Calculated properties

We ran r2SCAN+rVV10 on Sn3O4 (P2_1/c) (+3.6% biaxial strain in (100), no Poisson relaxation) and found that its calculated smallest valence-to-conduction band gap at the same k-point is 2.631 eV.

When ordered In0.5Ga0.5P0.25As0.75 (P3m1) is calculated with HSE06, the calculated smallest valence-to-conduction band gap at the same k-point is 0.480 eV.

When Ba2AuAs (R-3m) is calculated with HSE06, the calculated smallest valence-to-conduction band gap at the same k-point is 1.114 eV.

We ran HSE06 on ordered BaMg0.5Cd0.5ZnSe3 (C2/m) and found that its calculated smallest valence-to-conduction band gap at the same k-point is 2.865 eV.

We ran DD-RSH-CAM+SOC on LaAsO3 (R3m) and found that its calculated smallest valence-to-conduction band gap at the same k-point is 6.999 eV.

When CsRb2Ir3Se6 (Cm) is calculated with HSE06, the calculated smallest valence-to-conduction band gap at the same k-point is 2.127 eV.

We ran GW (G0W0 from HSE06) on GeSi2 (C2/m) and found that its calculated smallest valence-to-conduction band gap at the same k-point is 1.662 eV.

We ran evGW0@r2SCAN on In3GaSe4 (R3m) (+1.5% biaxial strain in the (0001) plane) and found that its calculated smallest valence-to-conduction band gap at the same k-point is 0.969 eV.

We ran HSE06+D3(BJ) on OBr2 (I4_1/amd) and found that its calculated smallest valence-to-conduction band gap at the same k-point is 1.947 eV.

We ran B3LYP on ScGa3Al2N6 (P-4m2) and found that its calculated smallest valence-to-conduction band gap at the same k-point is 4.232 eV.

We ran r2SCANh on ordered Hg0.6Zn0.4Se (R3m) and found that its calculated smallest valence-to-conduction band gap at the same k-point is 0.362 eV.

When NaAgLiSb (P6_3mc) (ε_biax = +0.5% in the (0001) plane) is calculated with PBEsol0, the calculated smallest valence-to-conduction band gap at the same k-point is 1.047 eV, the E(ε) − E(0) is 0.192 meV/atom and the mean in-plane normal stress in the tension-positive convention is 0.448 GPa.

We ran TASK on ordered Sc0.25In0.25Al0.5N (C2/m) (ε_biax = +1% in the (001) plane) and found that its calculated smallest valence-to-conduction band gap at the same k-point is 2.816 eV.

When SnZrSiGeO7 (P1) is calculated with HSE03, the calculated smallest valence-to-conduction band gap at the same k-point is 3.962 eV, the modulus of rigidity (Hill average) is 58.12 GPa, the modulus of elasticity (Hill average) is 148.7 GPa, the polycrystalline Poisson's ratio ν (Hill average) is 0.279, the longitudinal wave speed cL in a polycrystal is 6.290 km/s and the polycrystalline shear wave velocity is 3.483 km/s.

When CsRbAuCl (F-43m) is calculated with r2SCAN0, the calculated smallest valence-to-conduction band gap at the same k-point is 4.946 eV.

When Hf3Se3S2Te (P1) is calculated with rev-vdW-DF2, the calculated smallest valence-to-conduction band gap at the same k-point is 1.054 eV.